{"formula": "trigonal Nb24NaC12O8", "sg": "P-3m1, #164", "xc": "r²SCAN", "weighted surface energy γ̄ (Wulff shape) [J/m^2]": 0.54, "surface area fraction of the dominant form on the equilibrium crystal shape [%]": 81, "flatness of the Wulff polyhedron": 8.92, "elongation of the crystal's equilibrium form": 1, "Wulff shape sphericity Ψ": 0.45}
{"formula": "tetragonal Pd8W", "sg": "I4/mmm, #139", "xc": "r²SCAN", "density ρ [g/cm³]": 12.85, "energy above the convex hull of competing phases [meV atom⁻¹]": -57, "cohesive energy (E_coh) [eV/atom]": 4.64, "total DOS at the Fermi energy [per eV per atom]": 0.65}
{"formula": "tetragonal Nb4Hf4Ba6O19", "sg": "I4/mmm, #139", "xc": "r²SCAN", "surface energy γ of the lowest-energy face in its most stable termination [J/m^2]": 0.57, "Φ (lowest-energy face, lowest-energy termination) [eV]": 1.31}
{"formula": "CuAu-type PtNi", "case": "(101) slab, sites: 1", "xc": "RPA, on RPBE's structures", "ΔE_O* (RPA) [eV]": 0.61}
{"formula": "LuSI", "sg": "Pmmn", "case": "(001) surface", "xc": "r²SCAN", "IP [eV]": 6.72}
{"formula": "rhombohedral Ta2ZrC2", "sg": "R-3m, #166", "case": "(01-18) slab", "xc": "r²SCAN", "surface energy γ [J/m^2]": 2.60}
{"formula": "tetragonal Pd21Rh3Y8", "sg": "P4/mmm, #123", "case": "B interstitial (B_i)", "xc": "r²SCAN", "interstitial boron binding energy [eV]": 3.17, "ΔV_rel(B_i) [Å^3]": 4.4, "net spin moment change of the simulation cell after inserting one boron atom [Bohr magnetons]": 3.23}
{"formula": "monoclinic Mo7Al8FeO24", "sg": "Cm, #8", "xc": "r²SCAN+U", "volume per atom [Å^3/atom]": 11.9}
{"formula": "monoclinic CuSrLi", "sg": "C2/m, #12", "case": "(201) slab", "xc": "r²SCAN", "surface energy γ [J/m^2]": 0.43}
{"formula": "tetragonal Zr5Ge4", "sg": "P41212, #92", "case": "(110) slab", "xc": "r²SCAN", "work function Φ [eV]": 4.23}
{"formula": "cubic IrGe2", "sg": "Fm-3m, #225", "case": "(331) slab", "xc": "r²SCAN", "surface energy γ [J/m^2]": 1.03}
{"formula": "trigonal Bi2Pt9Tm", "sg": "P-3m1, #164", "case": "(0001) slab", "xc": "the study of adsorption in HSE06+D4 (starting from r²SCAN's structures)", "H* adsorption energy ΔE_ads (hybrid DFT, HSE06+D4) [eV]": -0.74, "S* adsorption energy ΔE_ads (hybrid DFT, HSE06+D4) [eV]": -1.71, "ΔE_H* − ΔE_S* at the HSE06-D4 level [eV]": 0.97}